the third intermediate in the aqueous cleavage of the Si-Si bond of SiH(OSiH3)(SiH3)-SiH3 (a cluster model of silicon's native oxide) by F⁻ (3 further explicit waters, etchant at 1 mol/L, associative path; at this point: with the bond broken and a new group on the center) was studied in ωB97M-V/SMD//B3LYP-D4, where its IAO net charge q(Si) of the central atom equals 1.25 e, its IAO atomic charge on the departing Si atom equals -0.29 e and its Si-F Wiberg bond order (new bond) equals 0.49.